DFT results

bare Co(0001) slab, surface Co atom (bonded to 9 Co, and to Cl and Ta of the adsorbate; 0.1 Å above the adsorbate-free surface's top heavy atom; one of 2 alike) beside intact adsorbed TaCl5, coverage 1.19 per nm²; r²SCAN+rVV10; shortest Co–Co bond length 2.46 Å; longest Co–Co bond 2.50 Å; surface–adsorbate Co–Cl bond length 2.37 Å; surface–adsorbate Co–Ta bond length 2.77 Å